HSE run on GeLi2PbS4 (I-42m) finished: ΔEf = -0.90 eV per atom
linear response in r²SCAN run on N3ScZr2 (Immm), spin-orbit: if heavy finished: λep = 0.53
r²SCAN+rVV10 run on HgIn2Se3 (C2/m) finished: mean atomic volume = 31.2 Å^3/atom
r²SCAN run on Ag2Se3Si (Cc) finished: ΔEf = -0.34 eV per atom
r²SCAN run on As3GeInZn (C222), (011) surface finished: ionization potential = 5.04 eV
r²SCAN+rVV10 run on Cd2Na7 (P-3m1) finished: bandwidth of hyperbolic dispersion = 0.00 eV, chroma √(a*² + b*²) = 2, L* value = 94, colour coordinate a* = -1, yellowness (b*) = 2, smallest principal value of ħω_p = 5.03 eV
r²SCAN run on Ca2HgS4Zn (I-4), (101) surface (remark: perhaps lowered by a distortion) finished: E_surf = 0.49 J m⁻²
r²SCAN, from the Fermi surface run on Cu2NbNi5 (I4/mmm) finished: ⟨ωp⟩ = 3.06 eV